Simulation summary

SCAN predicts that trigonal C4Hf3Nb3 (P3m1) has a N(E) within ~0.2 eV of EF of 0.590 states/eV per atom.